Calculated properties

| compound | space group | functional | result |
|---|---|---|---|
| BiAlPAs | Pmm2 | GGA-PBEsol | a-axis lattice constant 4.044 angstrom; b 4.269 angstrom; c 6.280 angstrom; calculated density 5.235 g/cm³; average distance from each atom to its closest neighbor 2.499 angstrom; minimum distance from P to its nearest neighbors 2.371 angstrom |
| MgSnS₂ | P4/nmm | rVV10 | reciprocal of the direction-averaged inverse hole effective mass 1.139 m₀ |